Calculated properties

GaAl3P4 (P-43m), Sc on Al's site, an ordered alloy
functional: r²SCAN with HSE06 band edges
stable dopant charge state q (the only one): 0.00 e

ordered GeSe0.25S0.75 (P-1), Te_S, an ordered alloy, on the 2i site with 3 Ge neighbours at a mean 2.43 Å
functional: DD-RSH-CAM
stable dopant charge state q (the only one): 0.00 e

α-germanium(II) selenide (Pnma), O_Se
functional: HSE06 hybrid DFT
stable dopant charge state q (the only one): 0.00 e

zincblende zinc monoselenide, Mn_Zn
functional: HSE06 hybrid DFT
remark: this method missed its lab check
stable dopant charge state q (the only one): 0.00 e

ordered In0.5Al0.5P (P-4m2), Sc_In
functional: r²SCAN with HSE06 band edges
stable dopant charge state q (the only one): 0.00 e

wurtzite cadmium monosulfide, Ar_i
functional: r²SCAN+rVV10 with HSE06 band edges
remark: a lower state may be missing
stable dopant charge state q (the only one): 0.00 e

rhombohedral Bi2Se3 (R-3m), S on Se's site, on the 3a site with 6 Bi neighbours at a mean 3.07 Å
functional: DD-RSH-CAM
remark: this method missed its lab check
stable dopant charge state q (the only one): 0.00 e

ordered ZnSe0.25S0.75 (P-43m), K_i, an ordered alloy
functional: r²SCAN with HSE06 band edges
remark: a lower state may be missing; the carriers may be the host's own; a further charge may be stable
stable dopant charge state q (the only one): 1 e

diarsenic triselenide (C2/m), Bi_As, on the 4i site with 3 Se neighbours at a mean 2.47 Å
functional: r²SCAN+rVV10 with HSE06 band edges
remark: this method missed its lab check
stable dopant charge state q (the only one): 0.00 e

2H-molybdenum(IV) selenide, Te_Se
functional: r²SCAN+rVV10 with HSE06 band edges
stable dopant charge state q (the only one): 0.00 e

zincblende zinc monosulfide, Cd_Zn
functional: DD-RSH-CAM
stable dopant charge state q (the only one): 0.00 e